formula, space group, case, method, remark, result
low-density a-SiO2, -, "one N2 molecule, bottleneck of one cell, d(center–nearest atom) = 2.66 Å in the unperturbed host, guest–host d_min = 2.74 Å for N···O", r2SCAN+rVV10, "not checked against measurements; the glass is a bond-switching model; what the saddle joins is unconfirmed; the barrier is only a lower bound for its path; one of the path's saddles is unconfirmed, so the barrier may be too low", "E_TS − E_gas for permeation (TS: highest point of the easiest path through the glass, gas: free-gas reference state) -0.08 eV; migration energy E_m (deepest site to the peak of the lowest-barrier path across the glass) 0.19 eV; ΔE_ZPE for the barrier to permeation 0.03 eV"
gaseous HNO, -, name: nitroxyl, ωB97M-V//ωB97X-D3(BJ), -, N 2p character of the excess-electron orbital in the relaxed anion 56 %; O 2p character of the excess-electron orbital in the relaxed anion 41 %; rms radius of the added electron's orbital at the anion equilibrium geometry 1.3 Å
[Ru(C3H5O3)(H2O)4]²⁺ in aqueous solution, -, "octahedral, doublet, ligand bound by 1 alcohol OH and 1 carboxyl O, protonated at coordinated alcohol O; ligand, in any protonation state: L-lactate", ωB97M-V/SMD//B3LYP-D4 with no outer waters, -, Ru–O(carboxyl) Wiberg bond index 0.56; Wiberg bond order from Ru to the ligand's alcohol OH 0.35; lowest Ru–OH2 Wiberg bond index 0.33; maximum ruthenium–water bond order (Wiberg) 0.39
"bare, unpassivated (110) RuAl", -, "surface Ru atom (bonded to 6 Al and 4 Ru, and to 2 C of the adsorbate; 0.2 Å above the adsorbate-free surface's top heavy atom) beside reacted tricarbonyl(2,3-dimethylbutadiene)ruthenium (split into C8H10O2Ru (on Al and Ru) and CO (on Ru)), 1.00 nm⁻² coverage", PBEsol ΔSCF on r2SCAN+rVV10 geometries, "its lab check passed, but had no case like this; its calibration, in a metal, may not carry over; other products may be lower", "Ru 3d5/2 binding energy (referenced to the Fermi level, calibrated to one measured line) 279.35 eV"
bare Mo(110) slab, -, "MoO2Cl2 adsorbed on a full inhibitor layer of C6H6 (bound by C6H6 → C6H5* + ½ H2; 2.6 per nm²), less one molecule per cell,, surface cell area 1.54 nm²", optB88-vdW//r2SCAN+rVV10, not checked against measurements, molecular ΔE_ads (negative for binding) -5.08 eV
Ta_4 cluster on uncovered β-Mo2N(001), -, "lowest-energy geometry found, no chemical reaction with the support", PBEsol, the same calculation in r2SCAN+rVV10 missed its lab check; rests on an intact structure that is metastable against reacting with the surface, "binding energy per atom relative to isolated adatoms (positive = bound) 0.69 eV; energy to remove one atom from the cluster as an isolated adatom 1.54 eV; formation energy per metal atom (reference: bulk metal) 1.18 eV; cluster binding energy per atom with respect to atoms in vacuum (> 0 if bound) 7.75 eV; E_frag (2 + 2 atoms, fragments adsorbed) 1.89 eV"
SiF4 adsorption on clean P4_2/mnm SnO2(110), -, "coverage 0.78 per nm², reacted: split into SiF3 (on O and Sn) and F (on Sn), 1 Si-F bond opened", ωB97M-V//r2SCAN+rVV10, not checked against measurements; depends on the slab's thickness; other products may be lower, "adsorption energy with surface reaction, referenced to the gas-phase molecule (exothermic negative) -2.34 eV"
(-1 1 0)//(0 0 -1) asymmetric tilt boundary between CsCl-type NiAl grains misoriented by 90.0° about [110], -, -, RPBE, not checked against measurements, specific grain boundary energy 1.05 J m⁻²
C14 YOs2, P63/mmc, r2SCAN structure, r2SCAN + SOC + Boltzmann transport with a constant mean free path, the same calculation in r2SCAN missed its lab check, "apparent carrier density 1/(e·abs(⟨R_H⟩)) at 295 K 6.67 ×10²² cm⁻³; μ_Hall/ℓ (T = 295 K, MFP ℓ in nm) 0.721 cm² V⁻¹ s⁻¹"
O(2×2)/Ru(0001) surface with hcp-site O at 1/4 ML coverage, -, "Cl atom (in Cl4Mo; bonded to Mo, and to Ru of the surface; one of 3 alike) of reacted MoCl5 (split into Cl4Mo (on Ru) and Cl (on Ru)), 0.99 nm⁻² coverage", RPBE ΔSCF on r2SCAN+rVV10 geometries, not checked against measurements; other products may be lower, Cl 2p3/2 core-electron binding energy shift (ΔCEBE) relative to Cl bound to H in an isolated HCl molecule once the adsorbate-free substrate's work function is added -3.80 eV
orthorhombic titanium disilicide, #63, Si-rich by 0.2 at.%, r2SCAN + dilute-defect thermodynamics, this method missed its lab check on diffusion in compounds, "effective diffusion activation energy along [100] at 300 °C, Si vacancy mechanism, sum of formation and migration energies 2.30 eV; Q_eff (E_f + E_m) for diffusion via Si interstitials, ∥ a, 300 °C 4.62 eV"
hydroxylated monoclinic ZrO2 (-111) surface with a bridging OH density of 4.5 nm⁻², -, "full inhibitor layer of butanal (bound by butanal + H* → C4H9O*), surface cell area 1.33 nm², 3.0 molecules nm⁻²", r2SCAN+rVV10, -, "slab highest occupied molecular orbital (HOMO) energy, E − E_vac -5.80 eV; vacuum-referenced conduction band minimum (CBM) of the slab -1.50 eV"
N occupying the oxygen site in amorphous 1:4:1 In-Ga-Zn oxide, -, in place of an O atom that had two Ga neighbors at 1.87 and 2.10 Å and one In neighbor at 2.18 Å, r2SCAN, "a learned potential made the glass; not checked against measurements, and a related check on crystals missed; a single hole may be bound too weakly; one site in one model", effective U of the defect 1.33 eV
a single Ru adatom on W(110) under 3% of biaxial tension, -, -, PBEsol, the same calculation in r2SCAN+rVV10 missed its lab check on metal adatoms, "E_ad, free-atom reference (negative for exothermic adsorption) -7.696 eV"
beryllium-doped wurtzite ZnO (8.33% of cation sites), -, "(0001) film, equibiaxial strain -2%, one SQS realization, cell contents Zn44Be4O48", r2SCAN+rVV10, this method missed its lab check, in-plane optical dielectric constant (perpendicular to c) 4.15; electronic dielectric constant along [0001] 4.32
ion-pair production in the gas phase (e + ZrCl4(AsH3) → AsH3⁺ + ZrCl4⁻ + e), -, -, B2GP-PLYP-D3(BJ)//ωB97X-D3(BJ), not checked against measurements, thermochemical threshold E_th(0 K) 8.56 eV
2H-tungsten diselenide, #194, Au substituting for W, r2SCAN+rVV10, -, Bader charge of the Au atom in charge state +1 0.03 e; Bader charge of the Au atom in charge state 0 0.03 e
orthorhombic InRhLu, #62, "r2SCAN cell and atomic positions, with c > a > b", r2SCAN + SOC + Boltzmann transport with a constant mean free path, the same calculation in r2SCAN missed its lab check; so anisotropic that a polycrystal's value can lie far from the mean, "weak-field ordinary Hall coefficient at 295 K with the magnetic field along the a axis 4.35 ×10⁻¹⁰ m³/C; 295 K ordinary Hall coeff. (low field, B along b, − for electrons, + for holes) 2.71 ×10⁻¹⁰ m³/C; low-field ordinary Hall coefficient R_H at 295 K for B ∥ c 2.52 ×10⁻¹⁰ m³/C; directional mean of the ordinary Hall coefficient for ω_cτ ≪ 1 at 295 K (R_H < 0 for electrons) 3.19 ×10⁻¹⁰ m³/C"
reactant complex of the gas-phase abstraction Ru(EtCp)(dmpd) + CH3 → Ru(cyclo[C(CHCH3)CHCHCHCH])(dmpd) + CH4, -, "doublet; dmpd: 2,4-dimethylpentadienyl", ωB97M-V//ωB97X-D3(BJ), not checked against measurements, "H_rel (298 K, separated reactants as zero) -2.5 kJ/mol"
S interstitial embedded within the layer of free-standing monolayer GaS, -, -, rev-vdW-DF2, one charge is never the lowest in HSE06 (negative U); its spin or shape changed in this method; such values missed their lab check, trap level E_t − E_v (+2/+1) -0.67 eV; trap depth E_c − E_t (+2/+1) 3.10 eV; ε(+2/+1) − E_vac -7.12 eV; trap level E_t − E_v (+1/0) -0.28 eV; trap depth E_c − E_t (+1/0) 2.71 eV; ε(+1/0) − E_vac -6.73 eV
amorphous ternary oxide containing indium and zinc in a mole ratio of 1 to 2, -, metal atom (of those within 4 Å) whose 1s level changes most at an O vacancy (charge +2), LAK on r2SCAN geometries, "such values missed their lab check, which had only other elements; a learned potential made the glass; some sites aren't minima in HSE06; some sites include a lasting rearrangement of the glass", "average absolute ¹¹⁵In quadrupole coupling constant C_Q over 4 sites occupied by In 249 MHz; ¹¹⁵In nuclear quadrupole coupling constant C_Q (absolute value, minimum over 4 indium sites) 192 MHz; maximum magnitude of the ¹¹⁵In quadrupolar coupling constant C_Q over 4 In sites 346 MHz; 1σ scatter of absolute ¹¹⁵In C_Q values over 4 sites occupied by In 67 MHz"
Ti on the Ni site at the (101) twin boundary in MnP-type NiSi, -, one segregated atom for every 1.01 nm² of boundary, PBEsol, not checked against measurements; the fracture surfaces are metastable, "solute-induced change in the work of separation per solute atom in the Rice-Wang model, lowest-energy site on either fracture surface (negative = embrittling) -1.04 eV"
"m-HfO2 (001) slab in vacuum (P21/c, 6 cation layers)", -, "per face and per 26 Å² cell: 2 O exchanged, each for 2 F", one-shot HSE06 on r2SCAN+rVV10 orbitals and geometries, not checked against measurements, "surface energy σ (mean of both faces, relative to the crystal and free HF and H2O at 0 K) -0.96 J m⁻²; total energy referenced to the monoclinic (P21/c) bulk crystal and isolated HF and H2O at T = 0 K -263.1 meV per cation; surface reaction energy for HF on the bare film, per O swapped for 2 F with H2O eliminated (negative if downhill) -2.119 eV; ΔIP vs. bare film (bulk VBM reference, mean of both surfaces) 1.71 eV"
(2×1)-reconstructed Si(001) slab with the remaining surface sites capped by H atoms, -, "reaction SnH2* → Sn* + H2(g) (elimination from an adsorbed fragment; the group's H leaves with one of its own H atoms) bridging neighbouring atoms of two dimers in one row (Si and Si), cell area 2.36 nm²", rev-vdW-DF2//r2SCAN+rVV10, not checked against measurements, "reaction energy to the separated products 0.03 eV; reaction energy (to the adsorbed products, before desorption) 0.34 eV"
SrAu2Sn2, P4/nmm, -, r2SCAN, -, unit-cell parameter a 4.717 Å; unit-cell parameter c 11.311 Å
Sn on Ta's site in amorphous Ru50Ta50, -, mean over sites, r2SCAN, not checked against measurements; a learned potential made the glass; only 2 sites gave a value; sites were chosen for an easy hop of the host's atom, energy gained on bringing a Ta vacancy from far away to a neighbouring site 0.24 eV; jump barrier into an adjacent tantalum vacancy 0.32 eV
gold adatom on graphene, -, -, transition-state theory on PBEsol with r2SCAN+rVV10's prefactor, "the same calculation in r2SCAN+rVV10 missed its lab check on barriers; only a scale, as the barrier is under 3 kT", Γ_hop per path in the easiest direction at 25 °C 1.4e+11 s⁻¹; Γ_hop per path in the easiest direction at 100 °C 1.9e+11 s⁻¹; Γ_hop per path in the easiest direction at 250 °C 2.6e+11 s⁻¹; Γ_hop per path in the easiest direction at 400 °C 3.2e+11 s⁻¹
"initially bare wurtzite ZnO(10-10), after replacing 3.0 O per nm² by 2 F each", -, 1.34 nm² cell, HSE06//r2SCAN+rVV10, -, "shift of the vacuum level from the unmodified surface, relative to the potential deep in the slab 0.94 eV"
a-InGaZnO4 (cooling rate 270 K/ps), -, "In atom (with a share of the trapped electrons; neighbours O at 2.10, 2.11, 2.12 and 2.51 Å; nearest metal Ga at 2.76 Å; 1.8 Å from the defect) at an O vacancy (charge 0; the missing O was bonded to 1 In, 1 Ga and 2 Zn; nearest metals Ga at 1.7 Å, In at 1.8 Å, Zn at 2.5 Å, Zn at 2.6 Å and Ga at 3.4 Å)", r2SCAN, not checked against measurements; a learned potential made the glass; with the core hole its sign may differ, "In 1s binding energy shift in the initial-state approximation, relative to the In mean in the pristine film 0.07 eV; initial-state ΔBE(In 1s) vs. the same atom without the defect 0.06 eV"
gas-phase reaction InCpMe2 → InCpMe + Me, -, -, ωB97M-V//PBE0-D3(BJ) in PySCF, not checked against measurements, BDE_298 252.5 kJ/mol
bare Al(111), -, "recoil ejection of Al from the surface, kick 25° from the outward normal at a random open azimuth to the Al atom, which has 9 Al-Al bonds to the surface and is outermost, 0.83 nm² cell at 0 K", PBEsol on r2SCAN geometries, the same calculation in r2SCAN missed its lab check on differences between elements' cohesive energies, vertical dissociation energy for removing a neutral aluminum atom at fixed geometry 4.41 eV
boron-doped wurtzite AlN (4.17% of cation sites), -, "(0001) film, equibiaxial strain -1%, one SQS realization, cell contents Al46B2N48", r2SCAN, not checked against measurements, piezoelectrically stiffened longitudinal sound velocity along the c axis 11.47 km s⁻¹